compound & symmetry & theory & remark & compression modulus [GPa] & experiment \\
\hline
LaY$_{2}$Al$_{9}$ & R-3m & GGA-PBEsol & - & 80 & - \\
GeSi$_{4}$C & Cm & LDA & - & 117 & - \\
silicon dioxide & I4$_{1}$/amd & PET-OMAD-S (machine-learned potential) & - & 230 & SiO2 (amorphous, fused quartz): bulk modulus = 36.5 GPa (approximate) \\
La$_{3}$Sb$_{2}$S & P-3m1 & MACE-MPA-0 (machine-learned potential) & - & 55 & - \\
YRhS & F-43m & GGA-PBEsol & - & 118 & - \\
Ga6PSb5 & Pmm2 & GGA-PBEsol & - & 54 & - \\
La$_{3}$LuS$_{6}$ & P3m1 & PET-OMAD-S+D3(BJ) (machine-learned potential) & doubtful: it relaxed to a cell whose proportions differ from the given one's by over 8% & 63 & - \\
Pb$_{2}$TiNbO$_{6}$ & P4/mmm & GGA-PBEsol & - & 191 & - \\
Cu$_{2}$GaBTeSe$_{3}$ & P1 & PET-MAD-S 1.6 (machine-learned potential) & - & 69 & - \\
HfW$_{2}$VC$_{4}$ & P4/mmm & GGA-PBEsol & - & 335 & - \\
TaPd & P4/mmm & WC & - & 236 & - \\
NaLiSe & P4/nmm & vdW-DF-cx & - & 30 & - \\
Zn$_{3}$Hg$_{2}$Te$_{5}$ & R3m & Stillinger-Weber (force field) & - & 49 & - \\
Ti3Ru & Immm & PET-OMat-S (machine-learned potential) & - & 140 & - \\
Sr$_{2}$Zn$_{2}$BiSbF$_{2}$ & P4mm & HSE & doubtful: the cell is unstable against strain in DFT & 47 & - \\
Sc$_{4}$PN$_{3}$ & Pm-3m & PET-OMat-S (machine-learned potential) & - & 125 & - \\